r²SCAN predicts that an O atom (bonded to 1 In and 2 Ga at 1.86 to 2.12 Å) in low-density amorphous InGaZnO4 (4.75 g/cm³) (no defects, quench #6) (remark: such values missed their lab check; a learned potential made the glass) has a quadrupole coupling C_Q of ¹⁷O of 5.10 MHz and a field-gradient asymmetry η of 0.26.